compound, system, method, remark, result
Q³ α-cristobalite SiO2(101) surface (4.9 SiOH nm⁻²), "band of the O-H stretch of hydrogen-bonded OH bonded to Si (the higher in wavenumber of 2 such; one mode per cell) at the reacting site after the step O-H* + Hf(OiPr)4 → O-Hf(OiPr)3* + iPrOH, simulation cell of 1.6 nm²", r²SCAN+rVV10, such values missed their lab check in r2SCAN+rVV10; the product may have lower forms, harmonic wavenumber 3475 cm-1; harmonic wavenumber with D in place of H 2538 cm-1
m-hafnium oxide, "Cu interstitial paired with substitutional Si on the Hf site, charge +2, C1 symmetry, local vibrational mode: the only one, mainly a stretch of O-Si", DFT-r2SCAN, "its lab check passed, but had no case like this; may lie within the host's longitudinal optical band", harmonic wavenumber 860 cm-1; harmonic wavenumber (³⁰Si in place of ²⁸Si at the defect's Si) 852 cm-1; harmonic wavenumber (¹⁸O in place of ¹⁶O at an O 1.66 Å from the defect's Si) 831 cm-1